With PBE+D3(BJ), we obtain for NaBiSSe (space group R3m) (remark: doubtful) a directional harmonic mean hole mass ⟨1/mh*⟩⁻¹ of 0.774 m_e.
With optB88-vdW, we obtain for a free-standing 2D crystal of GeO4Sn2Zn (space group Pm, no. 6) (2L) a directional harmonic mean hole mass ⟨1/mh*⟩⁻¹ of 0.996 m_e.
Calculations on S2Se4Sn3 (space group P-1, no. 2) with GLLB-SC yield a directional harmonic mean hole mass ⟨1/mh*⟩⁻¹ of 0.993 m_e.
Calculations on C2GeO6 (space group C222, no. 21) with r²SCAN (remark: doubtful) yield a directional harmonic mean hole mass ⟨1/mh*⟩⁻¹ of 2.215 m_e.